r2SCAN+rVV10 gives C9H11BO4 in No. 2 a number of electrons in occupied 2p states per O atom of 4.4 and an occupied O 2p band center relative to the valence band maximum of -4.53 eV.